Crystal, Space group, Functional, Result
α-mercurous molybdate, -, r²SCAN+rVV10, energy separation ΔE to the next valence band 0.68 eV
MoSeCl3, C2/c, r²SCAN+U+rVV10, mean combined spin moment of each Mo atom and the polarization it induces 2 μB